Task: estimate the RPBE//r2SCAN+rVV10 result for the etch reaction PdCl2(s) + 2 CF3COOH(g) → Pd(CF3COO)2(g) + 2 HCl(g) of periodic bulk crystal of PdCl2 in Pnnm (remark: only r2SCAN+rVV10 has a lab check's verdict).
Answer: overall reaction energy, normalized per atom removed 1.44 eV

Q: What does RPBE//r2SCAN+rVV10 give for the reaction Sn* + 4 F* + 2 SiH4(g) → Sn vacancy + SnH2F2(g) + 2 SiH3F(g) at a top Sn atom (originally bonded to 6 F) on (001)-oriented SnF4 surface (A = 1.65 nm² per surface cell) (remark: r2SCAN+rVV10 missed its lab check on which materials etch)?
A: The overall reaction energy, normalized per atom removed is -0.12 eV.

Task: estimate the RPBE//r2SCAN+rVV10 result for the reaction Zr* + 4 F* + 4 CH3COOH(g) → Zr vacancy + Zr(CH3COO)4(g) + 4 HF(g) at a top Zr atom (originally bonded to 6 F) on (100) surface of β-ZrF4 (A = 1.54 nm² per surface cell) (remark: r2SCAN+rVV10 missed its lab check on which materials etch).
Answer: overall reaction energy, normalized per atom removed 2.19 eV

Q: What does rev-vdW-DF2//r2SCAN+rVV10 give for the reaction Zr* + 4 F* + 3 HCOOH(g) → Zr vacancy + ZrF(HCOO)3(g) + 3 HF(g) at a top Zr atom (originally bonded to 6 F; already out on the surface, 6.4 Å from its lattice site) on fluorinated (-111)-oriented slab of monoclinic ZrO2 with 18.0 × 10¹⁴ fluorine atoms per cm² (rebuilt surface, 1.33 nm² simulation cell) (remark: r2SCAN+rVV10 missed its lab check on which materials etch; the surface has many rebuilt forms, and lower ones may exist; the surface is metastable, as it has a lower form)?
A: The overall reaction energy, normalized per atom removed is 2.73 eV.

Q: What does HSE06-D3(BJ)//r2SCAN+rVV10 give for the reaction Cr* + 3 F* + 3 Hacac(g) → Cr vacancy + Cr(acac)3(g) + 3 HF(g) at a top Cr atom (originally bonded to 5 F) on CrF3(01-12) slab at its fivefold-coordinated site (A = 1.27 nm² per surface cell) (remark: r2SCAN+rVV10 missed its lab check on which materials etch; includes a rearrangement of the surface)?
A: The overall reaction energy, normalized per atom removed is 3.62 eV.

Q: What does RPBE//r2SCAN+rVV10 give for the reaction Zn* + 2 Cl* + PEt3(g) → Zn vacancy + ZnCl2(PEt3)(g) at a top Zn atom (originally bonded to 4 Cl) on (100)-oriented δ-ZnCl2 surface (A = 1.82 nm² per surface cell) (remark: not checked against measurements)?
A: The overall reaction energy, normalized per atom removed is 0.38 eV.

Q: What does RPBE//r2SCAN+rVV10 give for the reaction Al* + 3 F* + 3 SiI4(g) → Al vacancy + AlI3(g) + 3 SiFI3(g) at a top Al atom (originally bonded to 5 F) on α-AlF3 (11-20) surface (A = 1.39 nm² per surface cell) (remark: r2SCAN+rVV10 missed its lab check on which materials etch)?
A: The overall reaction energy, normalized per atom removed is 1.61 eV.

Q: What does rev-vdW-DF2//r2SCAN+rVV10 give for the reaction Cu* + Br* + 2 NH3(g) → Cu vacancy + CuBr(NH3)2(g) at a top Cu atom (originally bonded to 3 Br) on (110)-oriented CuBr surface (A = 1.78 nm² per surface cell) (remark: not checked against measurements; the whole slab distorted, so it may not be the real surface)?
A: The overall reaction energy, normalized per atom removed is 0.40 eV.

Task: estimate the RPBE//r2SCAN+rVV10 result for the reaction Sc* + 3 F* + CF3COOH(g) → Sc vacancy + ScF2(CF3COO)(g) + HF(g) at a top Sc atom (originally bonded to 5 F) on ScF3(100) at its fivefold site (1.62 nm² cell) (remark: r2SCAN+rVV10 missed its lab check on which materials etch; includes a rearrangement of the surface; the vacancy's form may be peculiar to r2SCAN+rVV10).
Answer: overall reaction energy, normalized per atom removed 4.45 eV

Task: estimate the ωB97M-V//r2SCAN+rVV10 result for the reaction Ba* + 2 F* + HCOOH(g) → Ba vacancy + BaF(HCOO)(g) + HF(g) at a top Ba atom (originally bonded to 7 F) on (111)-oriented BaF2 surface (A = 1.48 nm² per surface cell) (remark: r2SCAN+rVV10 missed its lab check on which materials etch).
Answer: overall reaction energy, normalized per atom removed 5.89 eV

Q: What does ωB97M-V//r2SCAN+rVV10 give for the etch reaction 1/2 Y2O3(s) + 3 HCl(g) + N2H4(g) → YCl3(N2H4)(g) + 1.5 H2O(g) of periodic bulk crystal of Y2O3 in Ia-3 (remark: only r2SCAN+rVV10 has a lab check's verdict)?
A: The overall reaction energy, normalized per atom removed is -0.22 eV.

Q: What does ωB97M-V//r2SCAN+rVV10 give for the reaction Al* + 3 F* + 3 H(Me2amd)(g) → Al vacancy + Al(Me2amd)3(g) + 3 HF(g) (Me2amd = N,N'-dimethylacetamidinate) at a top Al atom (originally bonded to 3 F and 3 O) on F-terminated α-Al2O3(0001) (10.2 F/nm²) (rebuilt surface, 1.37 nm² simulation cell) (remark: r2SCAN+rVV10 missed its lab check on which materials etch; the surface has many rebuilt forms, and lower ones may exist)?
A: The overall reaction energy, normalized per atom removed is 5.60 eV.

Task: estimate the RPBE//r2SCAN+rVV10 result for the reaction Mg* + 2 F* + 2 CH3COOH(g) → Mg vacancy + Mg(CH3COO)2(g) + 2 HF(g) at a top Mg atom (originally bonded to 5 F) on MgF2(110) (1.58 nm² cell) (remark: r2SCAN+rVV10 missed its lab check on which materials etch).
Answer: overall reaction energy, normalized per atom removed 3.73 eV

Task: estimate the HSE06-D3(BJ)//r2SCAN+rVV10 result for the reaction Sn* + 4 F* + 2 Zn(C2H5)2(g) → Sn vacancy + SnF2(C2H5)2(g) + 2 ZnF(C2H5)(g) at a top Sn atom (originally bonded to 5 O and 1 F) on fluorinated rutile SnO2 (110) facet with 9.3 × 10¹⁴ F atoms/cm² (A = 1.29 nm² per surface cell) (remark: r2SCAN+rVV10 missed its lab check on which materials etch; sensitive to the slab's thickness).
Answer: overall reaction energy, normalized per atom removed 4.12 eV

Q: What does r2SCAN+rVV10 give for the reaction Sr* + 2 F* + 2 iPrOH(g) → Sr vacancy + Sr(OiPr)2(g) + 2 HF(g) at a top Sr atom (originally bonded to 7 F) on (111)-oriented SrF2 surface (A = 1.29 nm² per surface cell) (remark: this method missed its lab check on which materials etch)?
A: The overall reaction energy, normalized per atom removed is 8.20 eV.

Task: estimate the RPBE//r2SCAN+rVV10 result for the reaction Zr* + 4 F* + 4 Htfac(g) → Zr(tfac)4(g) + 4 HF(g) (tfac = trifluoroacetylacetonate) at the added Zr atom (originally bonded to 6 F) on (100) surface of β-ZrF4 with one ZrF4 unit added (A = 1.54 nm² per surface cell) (remark: r2SCAN+rVV10 missed its lab check on which materials etch).
Answer: overall reaction energy, normalized per atom removed 1.54 eV

Task: estimate the rev-vdW-DF2//r2SCAN+rVV10 result for the reaction Ca* + 2 F* + 2 H(Me2amd)(g) → Ca vacancy + Ca(Me2amd)2(g) + 2 HF(g) (Me2amd = N,N'-dimethylacetamidinate) at a top Ca atom (originally bonded to 7 F) on (111)-oriented CaF2 surface (A = 1.52 nm² per surface cell) (remark: r2SCAN+rVV10 missed its lab check on which materials etch).
Answer: overall reaction energy, normalized per atom removed 6.64 eV

Q: What does rev-vdW-DF2//r2SCAN+rVV10 give for the reaction Cu* + HCl(g) + pyridine(g) → Cu vacancy holding 1 H + CuCl(py)(g) (py = pyridine) at a top Cu atom (originally bonded to 1 O) on clean (111) surface of Cu2O (A = 1.24 nm² per surface cell) (remark: not checked against measurements; its electronic state is in doubt)?
A: The overall reaction energy, normalized per atom removed is -0.73 eV.

Q: What does r2SCAN+rVV10 give for the reaction Mg* + 2 Cl* + PF3(g) → Mg vacancy + MgCl2(PF3)(g) at a top Mg atom (originally bonded to 5 Cl) on MgCl2(10-14) (1.56 nm² cell) (remark: not checked against measurements)?
A: The overall reaction energy, normalized per atom removed is 3.01 eV.

Q: What does RPBE//r2SCAN+rVV10 give for the etch reaction InF3(s) + THF(g) → InF3(THF)(g) of periodic bulk crystal of InF3 in R-3c (remark: only r2SCAN+rVV10 has a lab check's verdict)?
A: The overall reaction energy, normalized per atom removed is 1.08 eV.

Task: estimate the RPBE//r2SCAN+rVV10 result for the reaction In* + 3 F* + H2O(g) → In vacancy + InF2(OH)(g) + HF(g) at a top In atom (originally bonded to 3 O and 3 F) on fluorinated (111) facet of bixbyite In2O3 carrying 3.4 F per square nanometre (A = 1.78 nm² per surface cell) (remark: r2SCAN+rVV10 missed its lab check on which materials etch).
Answer: overall reaction energy, normalized per atom removed 4.12 eV

Q: What does r2SCAN+rVV10 give for the reaction La* + 3 F* + 3 Hacnac(g) → La vacancy + La(acnac)3(g) + 3 HF(g) (acnac = 4-iminopent-2-en-2-olate) at a top La atom (originally bonded to 9 F) on (0001)-oriented LaF3 surface (A = 1.33 nm² per surface cell) (remark: this method missed its lab check on which materials etch)?
A: The overall reaction energy, normalized per atom removed is 6.81 eV.

Q: What does RPBE//r2SCAN+rVV10 give for the reaction Ca* + 2 HCl(g) + pyridine(g) → Ca vacancy holding 2 H + CaCl2(py)(g) (py = pyridine) at a top Ca atom (originally bonded to 5 O) on clean (100) surface of CaO (A = 1.37 nm² per surface cell) (remark: not checked against measurements)?
A: The overall reaction energy, normalized per atom removed is -1.30 eV.

Task: estimate the RPBE//r2SCAN+rVV10 result for the reaction Cu* + I* + 2 pyridine(g) → Cu vacancy + CuI(py)2(g) (py = pyridine) at a top Cu atom (originally bonded to 3 I) on (110)-oriented CuI surface (A = 1.52 nm² per surface cell) (remark: not checked against measurements; includes a rearrangement of the surface; the vacancy's form may be peculiar to r2SCAN+rVV10).
Answer: overall reaction energy, normalized per atom removed 0.08 eV